clean Ru(0001) surface, reaction HfCp(NMe2)3 → C11H22HfN3* + H* (by C-H scission; HfCp(NMe2)3 = (cyclopentadienyl)tris(dimethylamido)hafnium) at a full inhibitor layer of benzaldehyde (bound by benzaldehyde → C7H5O* + ½ H2; 2.5 per nm²), 1.57 nm² periodic slab, gas held at 10 Pa; transition-state theory on rev-vdW-DF2//r²SCAN+rVV10 (remark: not checked against measurements; a product has no bond to the surface, and might desorb; assumes that the H is carried off; with estimated vibrations); log10(net TOF / s⁻¹) at 150 °C, without competing reactions: -10.3; log10(net TOF / s⁻¹) at 250 °C, without competing reactions: -9.6; log10(net TOF / s⁻¹) at 350 °C, without competing reactions: -9.2
TiN(100) (clean surface), reaction MoO2Br2 → MoO2Br* + Br* at a full inhibitor layer of acetylacetone (enol) (bound by Hacac → C5H7O2* + ½ H2; 3.4 per nm²), less one molecule per cell,, 1.78 nm² periodic slab, gas held at 10 Pa; transition-state theory on r²SCAN+rVV10 (remark: not checked against measurements; from a constrained structure, not a true saddle; the adsorbed precursor is ionized, so this holds only at about one per cell; the top may be a constrained point on the way into the layer; with estimated vibrations); log10(net TOF / s⁻¹) at 250 °C, without competing reactions: 4.1; log10(net TOF / s⁻¹) at 400 °C, without competing reactions: 4.1; log10(net TOF / s⁻¹) at 550 °C, without competing reactions: 4.0
amorphous Si3N4 with 4.3 NH2 and 4.3 NH per nm², reaction N-H* + MoO2Cl2 → N-MoO2Cl* + HCl at a full inhibitor layer of 1,2,4-triazole (bound by triazole + NH2* → C2H2N3* + NH3; 3.4 per nm²), 1.16 nm² cell, gas at 10 Pa; transition-state theory on rev-vdW-DF2//r²SCAN+rVV10 (remark: not checked against measurements; its edge-sharing tetrahedra may be unusually reactive; one patch of a glass that a learned potential made; other bonds change too; the slab has a lower form; with estimated vibrations); log10(net TOF / s⁻¹) at 250 °C, without competing reactions: -6.2; log10(net TOF / s⁻¹) at 400 °C, without competing reactions: -5.0; log10(net TOF / s⁻¹) at 550 °C, without competing reactions: -4.1
amorphous Al₂O₃ with 7.2×10¹⁴ OH/cm², reaction O-H* + CoCp2 → O-Co(C5H5)* + CpH (CoCp2 = bis(cyclopentadienyl)cobalt), 1.11 nm² periodic slab, gas held at 10 Pa; transition-state theory on HSE06-D3(BJ)//r²SCAN+rVV10 (remark: r2SCAN+rVV10 missed its lab check on sticking probabilities; a spin crossing wasn't calculated; its electronic state is in doubt; one patch of a glass that a learned potential made; the slab has a lower form); log10(net TOF / s⁻¹) at 150 °C, without competing reactions: -5.5; log10(net TOF / s⁻¹) at 250 °C, without competing reactions: -4.5; log10(net TOF / s⁻¹) at 350 °C, without competing reactions: -3.8; log10(net TOF / s⁻¹) at 450 °C, without competing reactions: -3.3
amorphous SiO₂ with 4.1×10¹⁴ OH/cm², reaction MoOF4 → MoOF3* + F* at a full inhibitor layer of (dimethylamino)trimethylsilane (bound by SiMe3(NMe2) + H* → SiC3H9* + C2H7N; 2.8 per nm²), less one molecule per cell,, 1.45 nm² periodic slab, gas held at 10 Pa; transition-state theory on rev-vdW-DF2//r²SCAN+rVV10 (remark: not checked against measurements; an unconfirmed saddle; one patch of a glass that a learned potential made; the product can fall back, so it assumes a further step that takes 1 s; the slab has a lower form; with estimated vibrations); log10(net TOF / s⁻¹) at 250 °C, without competing reactions: -8.7; log10(net TOF / s⁻¹) at 400 °C, without competing reactions: -9.9; log10(net TOF / s⁻¹) at 550 °C, without competing reactions: -10.6
clean W(110) surface, reaction TaCl5 → TaCl4* + Cl* at a full inhibitor layer of butanethiol (bound by BuSH → C4H9* + S* + ½ H2; 2.7 per nm²), less one molecule per cell,, 1.48 nm² periodic slab, gas held at 10 Pa; transition-state theory on rev-vdW-DF2//r²SCAN+rVV10 (remark: not checked against measurements; an unconfirmed saddle; the inhibitors move aside, over an unknown barrier; the product can fall back, so it assumes a further step that takes 1 s; with estimated vibrations); log10(net TOF / s⁻¹) at 250 °C, without competing reactions: -2.8; log10(net TOF / s⁻¹) at 400 °C, without competing reactions: -2.2; log10(net TOF / s⁻¹) at 550 °C, without competing reactions: -1.8
amorphous InGaZnO₄ with 6.9×10¹⁴ OH/cm², reaction O-H* + Hf(NMe2)4 → O-Hf(NMe2)3* + HNMe2 (Hf(NMe2)4 = tetrakis(dimethylamido)hafnium) at a full inhibitor layer of butanethiol (bound by BuSH + OH* → C4H9S* + H2O; 5.2 per nm²), less one molecule per cell,, 1.16 nm² periodic slab, gas held at 10 Pa; transition-state theory on HSE06-D3(BJ)//r²SCAN+rVV10 (remark: not checked against measurements; a surface atom is drawn up, over an unknown barrier; an unconfirmed saddle; one patch of a glass that a learned potential made; the slab has a lower form; with estimated vibrations); log10(net TOF / s⁻¹) at 150 °C, without competing reactions: -17.4; log10(net TOF / s⁻¹) at 250 °C, without competing reactions: -15.1; log10(net TOF / s⁻¹) at 350 °C, without competing reactions: -13.5
amorphous TiO₂ with 4.1×10¹⁴ OH/cm², reaction [C6H6N]* + MoO2Cl2 → Cl* + [C6H6N]MoO2Cl at a full inhibitor layer of aniline (bound by aniline + OH* → C6H6N* + H2O; 2.7 per nm²), 1.46 nm² periodic slab, gas held at 10 Pa; transition-state theory on r²SCAN+rVV10 (remark: not checked against measurements; an unconfirmed saddle; one patch of a glass that a learned potential made; with estimated vibrations); log10(net TOF / s⁻¹) at 250 °C, without competing reactions: 4.0; log10(net TOF / s⁻¹) at 400 °C, without competing reactions: 3.7; log10(net TOF / s⁻¹) at 550 °C, without competing reactions: 3.1
clean Cu(100) surface, reaction BuSH → SH* + C4H9* (BuSH = butanethiol), 1.01 nm² periodic slab, gas held at 10 Pa; transition-state theory on r²SCAN+rVV10 (remark: this method missed its lab check on sticking probabilities; the product can fall back, so it assumes a further step that takes 1 s; with estimated vibrations); log10(net TOF / s⁻¹) at 150 °C, without competing reactions: 3.4; log10(net TOF / s⁻¹) at 250 °C, without competing reactions: 3.5; log10(net TOF / s⁻¹) at 350 °C, without competing reactions: 1.3; log10(net TOF / s⁻¹) at 450 °C, without competing reactions: -0.7
amorphous HfO2 with 6.7 OH per nm², reaction C2H3O2* + H2 → AcOH + H* at a full inhibitor layer of acetic acid (bound by AcOH + OH* → C2H3O2* + H2O; 6.7 per nm²), 1.19 nm² cell, gas at 10 Pa; transition-state theory on rev-vdW-DF2//r²SCAN+rVV10 (remark: r2SCAN+rVV10 missed its lab check on layers' densities and losses; an approximate top, which may be no true saddle; an unconfirmed saddle; one patch of a glass that a learned potential made; the loss may only thin the layer; with estimated vibrations); log10(net TOF / s⁻¹) at 150 °C, without competing reactions: -20.1; log10(net TOF / s⁻¹) at 250 °C, without competing reactions: -15.4; log10(net TOF / s⁻¹) at 350 °C, without competing reactions: -12.2; log10(net TOF / s⁻¹) at 450 °C, without competing reactions: -10.0
clean Mo(110) surface, reaction MoO2Cl2 → MoOCl2* + O* at a full inhibitor layer of butanoic acid (bound by nPrCOOH → C4H7O* + O* + ½ H2; 3.9 per nm²), 1.54 nm² periodic slab, gas held at 10 Pa; transition-state theory on r²SCAN+rVV10 (remark: not checked against measurements; a lower path may exist; from a constrained structure, not a true saddle; the inhibitors move aside, over an unknown barrier; the rate leaves out the wait in a deeper state, so may be far too fast; the top may be a constrained point on the way into the layer; with estimated vibrations); log10(net TOF / s⁻¹) at 250 °C, without competing reactions: 1.5; log10(net TOF / s⁻¹) at 400 °C, without competing reactions: 1.1; log10(net TOF / s⁻¹) at 550 °C, without competing reactions: 0.7
clean Co(0001) surface, reaction Ru(C6H6)(chd) → C12H13Ru* + H* (by C-H scission; Ru(C6H6)(chd) = (benzene)(1,3-cyclohexadiene)ruthenium), 0.84 nm² periodic slab, gas held at 10 Pa; transition-state theory on optB88-vdW//r²SCAN+rVV10 (remark: r2SCAN+rVV10 missed its lab check on sticking probabilities; a higher saddle may lie on the way; assumes that the H is carried off; crowded by its periodic images; the adsorbed molecule has a nearly broken bond); log10(net TOF / s⁻¹) at 150 °C, without competing reactions: 0.4; log10(net TOF / s⁻¹) at 250 °C, without competing reactions: 2.8; log10(net TOF / s⁻¹) at 350 °C, without competing reactions: 3.9; log10(net TOF / s⁻¹) at 450 °C, without competing reactions: 4.0
hydroxylated monoclinic ZrO2(-111), with 4.5 bridging OH per nm², reaction [C6H6N]* + Ru(tmm)(CO)3 → [C6H6N]Ru(tmm)(CO)2* + CO (Ru(tmm)(CO)3 = tricarbonyl(trimethylenemethane)ruthenium) at a full inhibitor layer of aniline (bound by aniline + OH* → C6H6N* + H2O; 2.3 per nm²), 1.33 nm² cell, gas at 10 Pa; transition-state theory on r²SCAN+rVV10 (remark: not checked against measurements; an unconfirmed saddle; the separated products may be too high; with estimated vibrations); log10(net TOF / s⁻¹) at 150 °C, without competing reactions: -14.7; log10(net TOF / s⁻¹) at 250 °C, without competing reactions: -12.0; log10(net TOF / s⁻¹) at 350 °C, without competing reactions: -10.1
(3 NH₂ + 1 NH₃) per 4 top Al atoms on AlN(0001), reaction N-H* + Ru(cymene)(chd) → N-Ru(cymene)(chd·H)* (Ru(cymene)(chd) = (1,3-cyclohexadiene)(p-cymene)ruthenium), 1.00 nm² periodic slab, gas held at 10 Pa; transition-state theory on optB88-vdW//r²SCAN+rVV10 (remark: r2SCAN+rVV10 missed its lab check on sticking probabilities; a higher saddle may lie on the way; a lower path may exist; crowded by its periodic images; includes a surface proton's move; the polar slab has an unscreened field; the product can fall back, so it assumes a further step that takes 1 s); log10(net TOF / s⁻¹) at 150 °C, without competing reactions: -18.0; log10(net TOF / s⁻¹) at 250 °C, without competing reactions: -17.5; log10(net TOF / s⁻¹) at 350 °C, without competing reactions: -17.2; log10(net TOF / s⁻¹) at 450 °C, without competing reactions: -16.9